Formula & Symmetry & System & Functional & Remark & Result \\
\hline
breaking of the W-O bond in a cluster model of WO$_3$, WO$_2$(OH)-OWO$_2$OH, on reaction with H$_3$PO$_4$ in the aqueous phase & - & without additional explicit water molecules, etchant 1 mol L⁻¹, route in which the metal binds the incoming group first & ωB97M-V/C-PCM//B3LYP-D4 & this method missed its lab check; rough, as its top isn't a saddle; the metal has fewer neighbors than in many solids, so may react far more easily than its film; the metal may hold too few waters; ωB97M-V's barriers on metals are below measured ones; forms with a further bridge, which can be much lower, were left out & Gibbs energy barrier at 25 °C (largest rise from the reactants or any minimum reached first) 63.0 kJ/mol; log10 of the Eyring rate per bond in s⁻¹ (25 °C, 1 mol/L of etchant) 1.8 \\
α-Al$_2$O$_3$(0001) (hydroxylated, bridging OH: 15.3 nm⁻²) & - & band of the scissor of CH2 bonded to two C (mixed with the antisymmetric deformation of CH3 bonded to C; one mode per cell) at the reacting site after the step O-H* + Si(nPr)Cl3 → O-Si(nPr)Cl2* + HCl, cell area 1.4 nm² & rev-vdW-DF2 & such values missed their lab check in r2SCAN+rVV10; the product may have lower forms & harmonic wavenumber 1457 cm-1 \\
4H-SiC & P63mc & B on C's site next to Cl on C's site, 4H polytype, charge +1, spin 1/2, on the hexagonal site of C and the quasi-cubic site of C, about Cs symmetry, nucleus: Cl with 4 Si at 2.24 to 2.49 Å, part of the defect, 2.49 Å from the atom with the most spin & HSE06 & the isotropic part lacks core polarization; in a test radical the isotropic part was over 25% off the all-electron value & isotropic ³⁵Cl hyperfine coupling a 50.7 MHz; axial ³⁵Cl hyperfine coupling b (A∥ = a + 2b) 1.43 MHz \\
stibnite Sb$_2$S$_3$ & Pnma, #62 & Ta substitutional on Sb (TaSb), 4c Wyckoff site, 5 S neighbors, mean distance 2.70 Å & HSE06 & - & distance from the Ta atom to its nearest neighbour, S (charge -2) 2.38 Å; displacement of the Ta atom from the lattice site (charge -2) 0.21 Å \\
hydroxylated anatase TiO2(001), with 4.7 terminal OH per nm² & - & O atom (bonded to Mo) of intact adsorbed MoOCl4, coverage 0.78 per nm² & PBEsol ΔSCF on r²SCAN+rVV10 geometries & its lab check passed, but had no case like this; the real surface's full reconstruction is left out; less sure, as electrons probably drifted into a level that the hole pulls down & core-level O 1s binding energy (from the vacuum level of the adsorbate-free surface, calibrated to one measured line) 537.46 eV; core-level O 1s binding-energy shift (relative to the substrate's own line) 1.77 eV \\
ligand-exchange pathway from SiH$_2$I$_2$ + Ga(CH$_3$)$_3$ to SiHI$_2$CH$_3$ + GaH(CH$_3$)$_2$ in the gas phase & - & - & transition-state theory with Eckart tunneling on CCSD(T)//ωB97X-D3(BJ) & not checked against measurements; its basis overbinds saddles with such heavy atoms, so the barrier is probably too low & log10 of the rate constant in cm³ molecule⁻¹ s⁻¹ (100 °C, high-pressure limit) -27.2; log10 of the rate constant in cm³ molecule⁻¹ s⁻¹ (200 °C, high-pressure limit) -24.7; log10 of the rate constant in cm³ molecule⁻¹ s⁻¹ (300 °C, high-pressure limit) -23.1; log10 of the rate constant in cm³ molecule⁻¹ s⁻¹ (400 °C, high-pressure limit) -21.9 \\
near-interfacial oxygen vacancy in the Al$_2$O$_3$/GaN(0001) system & - & interface 1, GaN (0001) (Ga face)/amorphous Al$_2$O$_3$, d = 2.7 Å into the Al$_2$O$_3$ & HISS & one site in one model; one charge is only metastable; includes a wider rearrangement of the stack; the carrier is trapped on other atoms nearby; a lower structure may be missing; the same calculation in HSE06 missed its lab check & transition level above valence band of GaN (+2/+1) 4.69 eV \\
amorphous phase of In-Ga-Zn-O with 10:1:1 cation stoichiometry & - & O atom (bonded to 2 In and 1 Zn; to 3 In and 1 Zn without the defect; 3.35 Å from the defect) at interstitial H (charge -1; as a hydroxyl; nearest metals Ga at 2.4 Å, In at 2.6 Å, In at 2.7 Å, In at 2.7 Å and In at 3.2 Å) & LAK on r²SCAN geometries & such values missed their lab check; a learned potential made the glass; metals trap two of the electrons, and in HSE06 such forms are almost never as stable as charge +1; includes a lasting rearrangement of the glass & quadrupole coupling C_Q of ¹⁷O 4.52 MHz \\